Calculated properties

At the DFT-HSE06 level, the Au_Ag defect in Ca₂AgIn (Fm-3m) (1 in 8) shows a DOS within ~0.4 eV of E_F of 0.521 states/eV per atom.

At the DFT (LDA) level, ZrPd₉Au₂ (P4/mmm) shows a DOS within ~0.4 eV of E_F of 0.887 states/eV per atom.

At the HSEsol level, vanadium at the Cr position in Y₂CrFe (R3m) (1 in 7) shows a DOS within ~0.4 eV of E_F of 0.790 states/eV per atom.

At the HLE17 level, Ti₃Nb₂C₄ (C2/m) shows a DOS within ~0.4 eV of E_F of 0.403 states/eV per atom.

According to DFT-PBEsol, TiMo3 (Cmmm) (remark: doubtful: the average over energy may be far from the value at the Fermi level itself, and can even change the other way) has a DOS within ~0.4 eV of E_F of 0.856 states/eV per atom.

At the HSE12s level, La2NiAu3Ge4 (P-4m2) shows a DOS within ~0.4 eV of E_F of 0.362 states/eV per atom.

According to DFT-r2SCAN, Ru2NiB2 (P4/mbm) has a DOS within ~0.4 eV of E_F of 0.622 states/eV per atom.

According to DFT-r2SCAN, the Zn_Pd defect in Pd₃Au₃Ga₂ (P-62m) (1 in 9) has a DOS within ~0.4 eV of E_F of 0.353 states/eV per atom.